Computed values

Hf2V4Al3C3 [C2/c, No. 15] by r2SCAN meta-GGA => electronic density of states N(E_F) with SO coupling 0.50 per eV per atom, E_coh with spin-orbit coupling 6.05 eV per atom